Calculated properties

crystal & case & theory & remark & result \\
\hline
a-SiO2 (4.1 OH/nm²) & MoO2Cl2 adsorbed on a full inhibitor layer of octylphosphonic acid (bound by OctPO3H2 + OH* → PC8H18O3* + H2O; 4.1 per nm²), simulation cell cross-section 1.45 nm² & transition-state theory on r2SCAN+rVV10 & not checked against measurements; one patch of a glass that a learned potential made; the slab has a lower form; with estimated vibrations & log10 of the molecular desorption rate constant in s⁻¹ at 250 °C 12.7 \\
hydroxylated monoclinic HfO2(-111), with 2.3 terminal OH and 2.3 bridging OH per nm² & reaction O-H* + MoCl5 → O-MoCl4* + HCl (with that O pulled off the surface), 1.31 nm² cell & HSE06-D3(BJ)//r2SCAN+rVV10 & not checked against measurements; other bonds change too & E(adsorbed products) − E(separated reactants) -3.62 eV; reaction energy to the fully separated products, referenced to the separated reactants -3.15 eV; desorption energy of the gaseous by-product 0.46 eV \\
clean copper (111) surface & HfCl4 adsorbed on a full inhibitor layer of FC6H4NH2 (bound by FC6H4NH2 → C6H5NF* + ½ H2; 5.4 per nm²), simulation cell cross-section 1.48 nm² & optB88-vdW//r2SCAN+rVV10 & not checked against measurements & molecular E_ads, negative for exothermic adsorption -0.56 eV \\
clean TiN(100) surface & reaction Mo(CO)6 → Mo(CO)5* + CO* at a full inhibitor layer of acetic acid (bound by AcOH → C2H3O2* + ½ H2; 5.6 per nm²), surface cell area 1.78 nm², p = 10 Pa & transition-state theory on rev-vdW-DF2//r2SCAN+rVV10 & not checked against measurements; a by-product's leaving isn't counted; the product can fall back, so it assumes a further step that takes 1 s; with estimated vibrations & log10 of the net rate per site in s⁻¹ at 150 °C, for this reaction in the absence of competing ones -28.8; log10 of the net rate per site in s⁻¹ at 250 °C, for this reaction in the absence of competing ones -26.3; log10 of the net rate per site in s⁻¹ at 350 °C, for this reaction in the absence of competing ones -24.6 \\
W(110), with half a layer of O in threefold hollows (2×1) & reaction Ru(tmm)(CO)3 → Ru(tmm)(CO)2* + CO* (Ru(tmm)(CO)3 = tricarbonyl(trimethylenemethane)ruthenium), 1.13 nm² cell, gas at 10 Pa & transition-state theory on r2SCAN+rVV10 & this method missed its lab check on sticking probabilities; a lower path may exist; a lower, reacted state exists; the saddle may be that of another motion & log10 of the reverse rate constant in s⁻¹ at 250 °C 7.6 \\
clean ruthenium (0001) surface & reaction [C3H4F3S]* + Hf(NMe2)4 → NMe2* + [C3H4F3S]Hf(NMe2)3 (Hf(NMe2)4 = tetrakis(dimethylamido)hafnium) at a full inhibitor layer of CF3C2H4SH (bound by CF3C2H4SH → C3H4SF3* + ½ H2; 5.7 per nm²), less one molecule per cell,, simulation cell cross-section 1.57 nm² & r2SCAN+rVV10 & not checked against measurements; a surface atom is drawn up, over an unknown barrier; from a constrained structure, not a true saddle; the reference layer relaxed to a lower form & ETS − E(separated reactants) 4.83 eV; ΔE‡ (from the adsorbed state) 5.41 eV \\